{"compound": "dissociation of adsorbed CH3CH2OH into adsorbed CH3CH2O and H on Rh(111) at an EtCp precoverage of 1.9 nm⁻²", "system": "lateral cell area: 1.57 nm²", "method": "RPBE//rev-vdW-DF2", "remark": "not checked against measurements", "ΔE of reaction with adsorbates at infinite separation [eV]": -0.07}
{"compound": "transfer of one oxygen atom from HCOOH* to the surface, leaving CHOH*, on Ru(0001) initially covered with 1.9 Cp rings/nm²", "system": "lateral cell area: 1.59 nm²", "method": "r²SCAN+rVV10//rev-vdW-DF2", "remark": "not checked against measurements; an adsorbed state may be short-lived", "ΔE of reaction with adsorbates at infinite separation [eV]": -0.73}
{"compound": "surface reaction Ti(CH3)Cl3(ads) + AlI2(ads) → Ti(CH3)Cl2(ads) + AlClI2(ads) on Al-terminated Al3Ti(110)", "method": "RPBE//rev-vdW-DF2", "remark": "this method puts whole depositions too far uphill", "ΔE of reaction with adsorbates at infinite separation [eV]": 0.21}
{"compound": "cleavage of hydrogen from surface-bound CH3NHCH2CH2N(CH3)CH3, with CH3N(CH3)CH2CH2NCH3 and H both staying adsorbed, on NiAl(100) terminated by aluminum", "method": "rev-vdW-DF2", "remark": "not checked against measurements", "ΔE of reaction with adsorbates at infinite separation [eV]": -0.73}
{"compound": "dimer-reconstructed Si(100)-(2×1) surface with each dimer atom capped by one F", "system": "etch step (*Ge)2(*SiF)SiF + F(g) → Si-F-Si, with the radical bridging the two atoms whose bond has parted (F• breaking the Si-Si dimer bond; Ge in place of two of the site's Si neighbours), A = 1.18 nm² per surface cell", "method": "RPBE//r²SCAN+rVV10", "remark": "not checked against measurements; the product isn't quite the equation's", "reaction energy from the separated reactants to the product, at the best site found [eV]": -3.57}
{"compound": "the reaction Ta(N(CH3)2)4(NH3)* → Ta(N(CH3)2)3(NH3)* + N(CH3)2* on N-terminated ε-TaN(10-11)", "method": "optB88-vdW//rev-vdW-DF2", "remark": "this method puts whole depositions too far uphill", "ΔE of reaction with adsorbates at infinite separation [eV]": -2.30}
{"compound": "reaction Ru(Cp)* → Ru* + (Cp)* on Al/Ru-terminated RuAl(110)", "method": "RPBE//rev-vdW-DF2", "remark": "this method puts whole depositions too far uphill", "ΔE of reaction with adsorbates at infinite separation [eV]": 1.33}
{"compound": "bond-breaking step CH2CCHCC* → CH2CCH* + C2* on η2-CuAl(001) (b < c < a) terminated in Al/Cu", "method": "r²SCAN+rVV10//rev-vdW-DF2", "remark": "not checked against measurements", "ΔE of reaction with adsorbates at infinite separation [eV]": 0.57}